Relaxed structures from a DFT study of Ga on P's site at the P core of the 90° Shockley partial in InP (F-43m)

They can include metastable forms and reference structures, such as a clean host or a free molecule. Learned potentials proposed many of the starting structures, and made any amorphous part.

The defect in the dipole's cell (GaIn288P287, charge +2, net moment 2 μB), relaxed in r2SCAN:
576
Lattice="20.4103 -20.5032 0.021 22.9027 20.5032 -0.0398 0 0 16.707" pbc="T T T"
P 11.421 -10.697 0.019
P 21.126 -7.262 0.004
P 28.259 -7.278 0
In 30.653 -6.472 0.016
In 8.954 -6.407 0.013
In 23.533 -6.398 0.001
P 30.636 -3.897 0.001
P 37.711 -3.903 -0.002
P 8.862 -3.841 0.011
P 23.673 -3.838 -0.002
In 18.912 -2.984 0
P 3.597 -0.446 0.023
P 19.308 -0.444 0.002
In 8.183 0.441 0.038
P 36.901 2.943 -0.02
P 22.058 2.988 -0.006
P 15.008 3.117 -0.008
In 17.386 3.923 0.001
In 24.482 3.859 -0.009
P 31.894 6.32 0.028
P 24.596 6.414 -0.006
P 17.441 6.464 0.007
In 27.022 7.247 0
In 34.315 7.216 -0.009
In 19.838 7.294 -0.004
P 12.652 9.827 -0.014
P 19.845 9.844 0
P 27.055 9.811 -0.008
In 15.044 10.671 0.032
In 22.244 10.695 -0.012
In 29.477 10.653 0.004
P 29.444 13.222 -0.019
P 22.192 13.253 -0.019
In 17.401 14.054 -0.007
In 24.597 14.098 -0.026
In 33.046 -3.334 0.149
In 31.901 3.732 0.085
P 15.002 13.228 0.079
In 14.548 0.609 0.205
Ga 34.097 -0.411 1.199
In 12.046 0.642 1.434
P 12.743 -3.724 1.945
P 36.325 -0.495 1.882
In 12.668 -6.317 2.036
In 25.358 0.441 1.993
In 40.898 0.454 2.036
P 11.44 3.074 2.009
In 6.763 3.908 2.03
In 13.803 3.981 2.046
In 9.073 7.318 2.036
In 23.243 17.51 2.045
P 22.901 20.061 2.031
P 17.642 -17.505 2.087
In 20.048 -16.649 2.089
P 19.921 -14.096 2.089
P 27.1 -14.053 2.073
In 15.031 -13.282 2.096
In 22.321 -13.239 2.087
P 15.034 -10.698 2.091
P 22.282 -10.685 2.087
P 29.461 -10.647 2.079
In 31.872 -9.851 2.088
In 10.217 -9.8 2.11
In 17.458 -9.831 2.094
In 24.677 -9.824 2.089
P 17.507 -7.261 2.099
P 24.7 -7.272 2.089
P 31.855 -7.304 2.09
P 10.234 -7.207 2.097
In 19.932 -6.406 2.094
In 27.094 -6.425 2.093
P 27.176 -3.874 2.085
P 5.228 -3.84 2.098
P 20.077 -3.844 2.099
In 7.648 -2.966 2.131
In 22.501 -2.969 2.082
In 29.554 -3.025 2.129
In 36.588 -3.024 2.094
In 15.271 -2.943 2.066
P 29.946 -0.504 2.066
P 15.847 -0.442 2.146
P 22.91 -0.429 2.06
In 4.779 0.436 2.113
In 18.235 0.437 2.125
P 4.41 2.979 2.07
P 18.495 2.99 2.09
P 25.703 2.984 2.065
In 35.554 3.671 2.083
In 28.168 3.8 2.071
In 20.895 3.858 2.088
P 35.518 6.281 2.066
P 21.001 6.414 2.086
P 28.246 6.37 2.079
P 13.849 6.508 2.082
In 30.688 7.197 2.12
In 16.255 7.299 2.093
In 23.406 7.276 2.084
P 16.248 9.844 2.109
P 23.438 9.835 2.079
P 30.71 9.785 2.089
In 18.646 10.682 2.089
In 25.85 10.683 2.077
P 18.594 13.233 2.086
P 25.815 13.246 2.067
In 20.984 14.096 2.071
In 28.231 14.097 2.07
P 20.854 16.65 2.055
In 34.219 -6.403 2.185
P 7.239 -0.412 2.221
P 33.069 2.731 2.175
P 34.157 -3.787 2.346
In 32.268 0.195 2.853
P 12.186 -0.402 3.849
In 11.603 -2.91 4.093
P 39.699 -0.422 4.109
In 1.164 0.436 4.149
In 28.746 0.427 4.096
In 37.259 0.462 4.08
P 14.91 2.992 4.122
P 7.925 3.129 4.146
In 39.319 3.855 4.136
In 10.309 3.984 4.101
P 10.27 6.513 4.123
P 24.453 16.641 4.138
In 19.667 17.534 4.142
P 21.244 -17.519 4.179
In 23.633 -16.649 4.177
P 16.293 -14.093 4.181
P 23.514 -14.101 4.177
In 18.708 -13.241 4.177
In 25.902 -13.24 4.172
P 11.422 -10.709 4.189
P 18.677 -10.683 4.177
P 25.856 -10.693 4.175
In 28.248 -9.856 4.17
In 13.83 -9.788 4.17
In 21.087 -9.83 4.177
P 21.124 -7.272 4.178
P 28.242 -7.319 4.177
P 13.856 -7.198 4.152
In 30.65 -6.573 4.189
In 16.305 -6.376 4.185
In 23.526 -6.407 4.177
In 9.027 -6.292 4.187
P 30.616 -4.052 4.176
P 23.649 -3.852 4.175
P 37.717 -3.878 4.196
P 16.418 -3.809 4.195
P 9.056 -3.677 4.186
In 3.952 -3.01 4.177
In 18.884 -2.968 4.183
In 26.049 -2.99 4.174
P 3.573 -0.461 4.161
P 19.325 -0.432 4.241
P 26.368 -0.445 4.153
In 14.642 0.431 4.204
In 21.761 0.439 4.179
P 29.361 2.926 4.186
P 22.077 2.987 4.169
P 36.89 2.988 4.167
In 17.312 3.85 4.167
In 24.501 3.85 4.157
P 31.896 6.281 4.216
P 17.404 6.409 4.178
P 24.613 6.412 4.163
In 34.315 7.202 4.152
In 12.668 7.327 4.168
In 19.807 7.26 4.172
In 27.037 7.262 4.16
P 19.83 9.815 4.172
P 27.08 9.832 4.159
P 12.646 9.864 4.171
In 15.045 10.682 4.186
In 22.229 10.677 4.167
In 29.505 10.695 4.166
P 15.014 13.236 4.221
P 22.181 13.235 4.158
P 29.508 13.282 4.151
In 17.408 14.075 4.177
In 24.584 14.084 4.153
In 8.279 0.622 4.316
In 31.892 3.68 4.271
In 32.876 -3.055 4.504
P 32.129 -0.633 5.313
In 10.97 0.637 5.796
P 30.038 -0.643 6.043
P 36.135 -0.483 6.143
In 40.904 0.447 6.188
P 4.405 2.987 6.245
P 11.435 3.095 6.193
In 28.131 3.844 6.245
In 13.852 3.895 6.232
P 13.838 6.444 6.24
In 9.071 7.304 6.222
In 23.406 7.264 6.249
In 25.85 10.669 6.247
P 25.811 13.232 6.238
In 20.983 14.094 6.245
In 28.226 14.079 6.234
P 20.855 16.65 6.229
In 23.244 17.514 6.227
P 22.92 20.068 6.206
P 17.629 -17.511 6.271
In 20.04 -16.653 6.269
P 19.914 -14.099 6.27
P 27.095 -14.057 6.27
In 15.078 -13.224 6.269
In 22.316 -13.246 6.268
P 15.052 -10.657 6.258
P 22.276 -10.691 6.268
P 29.453 -10.66 6.26
In 31.856 -9.853 6.288
In 10.219 -9.802 6.275
In 17.476 -9.817 6.265
In 24.672 -9.832 6.263
P 17.519 -7.256 6.261
P 24.691 -7.282 6.267
P 31.845 -7.317 6.294
P 10.231 -7.209 6.273
In 27.089 -6.457 6.27
In 19.94 -6.405 6.266
In 12.665 -6.323 6.26
P 5.218 -3.861 6.255
P 27.146 -3.91 6.271
P 20.078 -3.848 6.264
P 12.731 -3.727 6.259
In 29.533 -3.146 6.264
In 7.634 -2.979 6.253
In 22.499 -2.977 6.267
In 36.524 -3.021 6.271
In 15.236 -2.919 6.3
P 7.077 -0.456 6.291
P 22.894 -0.437 6.278
In 4.678 0.439 6.254
In 18.084 0.443 6.307
In 25.298 0.463 6.269
P 18.473 2.985 6.257
P 25.682 2.999 6.258
In 20.886 3.846 6.251
In 35.668 3.847 6.283
In 6.764 3.905 6.265
P 20.997 6.405 6.257
P 28.233 6.401 6.258
P 35.565 6.403 6.254
In 30.676 7.217 6.28
In 16.234 7.287 6.261
P 16.234 9.839 6.273
P 23.436 9.824 6.251
P 30.707 9.799 6.256
In 18.639 10.665 6.258
P 18.596 13.215 6.255
In 34.234 -6.498 6.352
P 34.2 -3.957 6.446
P 15.608 -0.373 6.41
P 33.243 2.944 6.418
In 33.859 0.486 6.857
P 10.545 -0.471 8.062
In 29.047 0.438 8.241
In 37.375 0.398 8.183
In 25.902 -13.2 8.35
In 28.276 -9.809 8.348
P 13.884 -7.232 8.331
P 37.703 -3.916 8.347
P 16.461 -3.841 8.349
In 11.282 -2.954 8.262
P 26.573 -0.431 8.285
P 39.772 -0.45 8.284
In 21.714 0.447 8.346
P 7.947 2.996 8.324
P 22.056 2.991 8.348
P 29.379 2.971 8.32
P 15.006 3.117 8.342
In 10.289 3.948 8.296
In 17.384 3.925 8.349
In 24.481 3.863 8.344
In 39.309 3.852 8.329
P 24.596 6.417 8.346
P 10.261 6.478 8.305
P 17.437 6.468 8.349
In 34.31 7.233 8.345
In 12.666 7.279 8.329
In 19.837 7.293 8.346
In 27.021 7.252 8.349
P 12.653 9.814 8.335
P 19.842 9.843 8.349
P 27.055 9.813 8.342
In 29.48 10.648 8.348
In 22.243 10.692 8.34
P 22.192 13.249 8.334
P 29.446 13.218 8.33
In 17.4 14.042 8.341
In 24.598 14.093 8.328
P 24.476 16.652 8.313
In 19.654 17.499 8.32
P 21.247 -17.523 8.356
In 23.634 -16.651 8.358
P 16.286 -14.093 8.362
P 23.524 -14.097 8.355
In 18.703 -13.238 8.36
P 11.418 -10.685 8.373
P 18.673 -10.678 8.358
P 25.877 -10.654 8.352
In 13.839 -9.809 8.353
In 21.085 -9.823 8.356
P 21.125 -7.263 8.359
P 28.3 -7.259 8.355
In 8.954 -6.407 8.364
In 16.324 -6.4 8.353
In 23.532 -6.4 8.357
In 30.7 -6.424 8.375
P 30.785 -3.863 8.36
P 8.864 -3.842 8.362
P 23.664 -3.84 8.357
In 3.982 -3.001 8.352
In 18.906 -2.983 8.357
In 26.066 -2.96 8.353
P 3.61 -0.449 8.382
P 19.3 -0.442 8.36
In 1.173 0.431 8.351
In 8.186 0.438 8.39
P 36.897 2.932 8.353
P 31.885 6.344 8.383
In 15.047 10.653 8.374
P 15.009 13.198 8.42
In 31.865 3.766 8.451
In 33.191 -3.067 8.608
In 14.547 0.608 8.555
P 33.953 -0.61 9.269
In 12.046 0.64 9.788
P 36.021 -0.624 10.115
P 12.742 -3.721 10.3
P 17.647 -17.51 10.443
In 20.052 -16.647 10.444
P 19.921 -14.095 10.444
P 27.095 -14.061 10.427
In 22.321 -13.237 10.441
P 15.034 -10.693 10.446
P 22.285 -10.683 10.441
P 29.45 -10.666 10.433
In 31.861 -9.889 10.439
In 17.459 -9.829 10.448
In 24.681 -9.819 10.44
P 31.844 -7.356 10.442
P 24.712 -7.266 10.44
In 19.93 -6.406 10.447
In 27.109 -6.416 10.435
In 12.667 -6.313 10.391
P 27.21 -3.861 10.428
In 22.494 -2.967 10.438
In 29.606 -3.035 10.433
In 15.269 -2.941 10.421
P 30.029 -0.498 10.371
P 22.898 -0.426 10.424
In 25.338 0.45 10.366
In 40.883 0.447 10.389
P 4.411 2.975 10.424
P 18.491 2.995 10.442
P 25.695 2.992 10.422
P 11.439 3.071 10.361
In 35.553 3.706 10.435
In 28.156 3.82 10.431
In 6.762 3.902 10.383
In 20.893 3.861 10.442
In 13.802 3.977 10.399
P 35.511 6.305 10.421
P 20.998 6.417 10.439
P 28.239 6.385 10.435
P 13.848 6.503 10.435
In 9.067 7.303 10.389
In 16.257 7.288 10.444
In 23.405 7.276 10.437
P 23.437 9.835 10.432
P 30.708 9.799 10.443
In 18.645 10.676 10.442
In 25.851 10.681 10.431
P 18.592 13.227 10.439
P 25.817 13.244 10.42
In 20.983 14.089 10.424
In 28.234 14.092 10.422
P 20.855 16.644 10.407
In 23.243 17.508 10.398
P 22.889 20.058 10.383
In 15.03 -13.275 10.45
In 10.216 -9.792 10.467
P 17.506 -7.26 10.454
P 10.233 -7.201 10.452
P 5.232 -3.844 10.451
P 20.071 -3.844 10.454
In 36.524 -3.134 10.453
In 7.651 -2.969 10.484
P 15.842 -0.439 10.502
In 4.79 0.433 10.469
In 18.229 0.441 10.482
In 30.677 7.216 10.479
P 16.25 9.83 10.457
In 34.223 -6.528 10.555
P 7.248 -0.415 10.575
P 33.033 2.883 10.591
P 34.169 -3.994 10.728
In 32.34 0.423 10.989
P 12.181 -0.4 12.206
In 11.602 -2.91 12.449
P 39.606 -0.435 12.408
In 28.812 0.425 12.405
In 37.114 0.42 12.362
P 21.248 -17.521 12.53
In 23.635 -16.65 12.53
P 16.282 -14.108 12.531
P 23.513 -14.102 12.53
In 18.699 -13.249 12.53
In 25.9 -13.242 12.526
P 11.422 -10.7 12.546
P 18.674 -10.689 12.53
P 25.852 -10.695 12.528
In 28.244 -9.862 12.522
In 13.831 -9.785 12.526
In 21.085 -9.832 12.529
P 21.127 -7.273 12.529
P 28.238 -7.325 12.525
P 13.857 -7.195 12.507
In 30.65 -6.595 12.53
In 16.305 -6.375 12.54
In 23.53 -6.404 12.524
In 9.027 -6.291 12.543
P 30.626 -4.077 12.499
P 23.66 -3.848 12.52
P 9.056 -3.677 12.542
In 3.954 -3.013 12.529
In 18.882 -2.966 12.539
In 26.06 -2.981 12.507
P 3.576 -0.464 12.51
P 26.42 -0.438 12.492
In 1.17 0.435 12.491
In 21.756 0.442 12.542
P 29.351 2.94 12.538
P 14.909 2.993 12.479
P 22.073 2.99 12.524
P 36.866 2.961 12.5
P 7.924 3.124 12.5
In 39.3 3.835 12.481
In 17.311 3.851 12.524
In 24.496 3.855 12.514
In 10.309 3.976 12.455
P 17.403 6.409 12.536
P 24.611 6.416 12.52
P 10.268 6.504 12.477
In 34.31 7.213 12.518
In 12.666 7.314 12.524
In 19.805 7.26 12.528
In 27.034 7.267 12.522
P 12.646 9.847 12.527
P 19.828 9.816 12.528
P 27.079 9.836 12.516
In 22.228 10.675 12.521
In 29.503 10.7 12.525
P 22.181 13.233 12.512
P 29.508 13.286 12.507
In 17.407 14.057 12.536
In 24.585 14.081 12.505
P 24.455 16.638 12.488
In 19.656 17.53 12.482
P 37.715 -3.895 12.554
P 16.416 -3.807 12.55
P 19.321 -0.43 12.598
In 14.637 0.433 12.56
P 31.88 6.329 12.589
In 15.058 10.628 12.556
P 15.035 13.166 12.593
In 8.279 0.618 12.674
In 31.856 3.747 12.692
In 32.901 -3.099 12.775
P 32.248 -0.631 13.448
In 10.967 0.636 14.157
P 30.175 -0.636 14.304
In 29.537 -3.116 14.539
P 36.147 -0.486 14.507
In 40.88 0.441 14.481
P 22.904 20.068 14.53
P 17.623 -17.515 14.61
In 20.035 -16.657 14.616
P 19.911 -14.102 14.621
P 27.095 -14.059 14.623
In 15.065 -13.241 14.62
In 22.313 -13.247 14.621
P 15.048 -10.669 14.61
P 22.274 -10.691 14.621
P 29.451 -10.663 14.612
In 31.855 -9.859 14.638
In 10.219 -9.801 14.634
In 17.473 -9.823 14.617
In 24.67 -9.83 14.614
P 17.52 -7.26 14.613
P 24.691 -7.278 14.616
P 31.839 -7.319 14.648
P 10.232 -7.208 14.63
In 19.942 -6.406 14.617
In 27.088 -6.445 14.609
In 12.665 -6.322 14.615
P 5.217 -3.86 14.611
P 27.153 -3.894 14.607
P 20.086 -3.848 14.614
P 12.731 -3.726 14.615
In 7.633 -2.979 14.609
In 22.509 -2.976 14.614
In 36.549 -3.003 14.63
P 7.074 -0.457 14.648
P 22.919 -0.437 14.626
In 4.675 0.437 14.606
In 25.333 0.456 14.61
P 4.404 2.986 14.599
P 18.472 2.986 14.614
P 25.68 2.997 14.612
P 11.434 3.094 14.55
In 20.885 3.848 14.607
In 28.127 3.838 14.603
In 35.622 3.801 14.627
In 6.764 3.903 14.618
In 13.851 3.894 14.591
P 13.838 6.442 14.6
P 20.996 6.407 14.613
P 28.233 6.399 14.616
P 35.555 6.371 14.602
In 9.07 7.301 14.574
In 16.237 7.276 14.628
In 23.404 7.266 14.607
P 23.436 9.826 14.607
P 30.703 9.813 14.62
In 18.64 10.664 14.618
In 25.85 10.67 14.605
P 18.598 13.215 14.618
P 25.81 13.233 14.593
In 20.984 14.096 14.597
In 28.225 14.08 14.59
P 20.853 16.652 14.571
In 23.242 17.516 14.572
In 34.24 -6.534 14.69
P 34.215 -3.972 14.748
In 15.235 -2.919 14.656
In 18.08 0.444 14.664
In 30.67 7.236 14.657
P 16.24 9.825 14.652
P 15.605 -0.372 14.766
P 33.219 2.853 14.76
In 33.797 0.327 15.266
P 10.541 -0.472 16.421
In 37.449 0.427 16.508
In 11.281 -2.955 16.618
P 26.624 -0.435 16.621
P 39.831 -0.441 16.611
In 29.124 0.429 16.562
P 21.24 -17.525 16.705
In 23.628 -16.656 16.709
P 16.29 -14.09 16.712
P 23.519 -14.101 16.707
In 18.706 -13.237 16.712
In 25.897 -13.207 16.702
P 18.674 -10.677 16.711
P 25.866 -10.662 16.704
In 13.839 -9.815 16.705
In 21.085 -9.822 16.709
In 28.264 -9.827 16.7
P 13.886 -7.237 16.684
In 16.325 -6.403 16.705
P 16.466 -3.843 16.701
In 3.977 -2.997 16.705
In 26.077 -2.956 16.697
In 1.155 0.428 16.688
In 21.725 0.443 16.69
P 7.948 2.999 16.679
P 29.4 2.964 16.664
In 39.308 3.857 16.673
In 10.29 3.953 16.652
P 10.262 6.484 16.659
In 12.666 7.289 16.686
P 24.471 16.657 16.663
In 19.668 17.509 16.666
